Simulation summary

r²SCAN+rVV10 gives an isolated silver adatom on the (0001) surface of ruthenium subjected to 3% tensile biaxial strain a nearest Ru neighbor distance in the transition-state geometry of the most favorable hop of 2.66 angstrom, a transition-state height above the clean surface's topmost atom, for the lowest-barrier hop of 2.22 angstrom, a Bader charge at the saddle point of the lowest-barrier hop of 0.01 e and an absolute Hirshfeld spin moment of the adatom at the saddle point of the easiest hop of 0.00 μB.